Computed values

crystal & symmetry & case & method & remark & ionization energy [eV] \\
\hline
Si3AsP2 & - & sheet & HSE & doubtful & 5.96 \\
monoclinic WTeS & C2/m & isolated sheet, 1 layer & PBE+D3(BJ) & - & 4.77 \\
Sn2CGe & R3m & (11-20) surface, 5.9 Å film & LDA & - & 4.50 \\
1T-HfSe2 & P-3m1 & sheet, 3 layers & PBE+D3(BJ) & - & 5.44 \\
LaCuOTe & P4/nmm & (100) surface, 4.1 Å film & GGA-PBEsol & - & 3.59 \\
Ag4SeTe & Pc & (010) surface, 4.3 Å film & PBEsol+D3(BJ) & - & 5.10 \\
orthorhombic sodium nitrite & Imm2 & (100) surface plane, 7.1 Å film & HSE06@PBE & - & 6.85 \\
Mo$_{4}$TeS$_{3}$Se$_{4}$ & - & isolated sheet & r²SCAN & doubtful & 5.38 \\
rhombohedral bismuth(III) sulfide & R-3m & isolated sheet, 1 layer & rev-vdW-DF2 & - & 6.61 \\
orthorhombic magnesium tin oxide MgSn$_{2}$O$_{3}$ & Cmme & isolated sheet, 2 layers & r²SCAN+D3(BJ) & - & 4.27 \\
orthorhombic titanium orthosilicate & Cmmm & (010) surface plane, 9.5 Å film & PBEsol+U & - & 7.33 \\
HfSSe & - & isolated sheet & GGA-PBEsol & - & 5.70 \\
monoclinic GeSiO$_{4}$ & Pc & (010) surface plane, 7.1 Å film & GGA-PBE & - & 8.00 \\
rhombohedral In$_{4}$AlP$_{2}$As$_{3}$ & R3m & (11-20) surface plane, 6.4 Å film & PBE+D3(BJ) & - & 5.04 \\
GaAlPSb & P3m1 & (11-20) surface, 4.1 Å film & r²SCAN & - & 5.69 \\
MoSSe & - & isolated sheet & HSE06@PBE & doubtful & 6.12 \\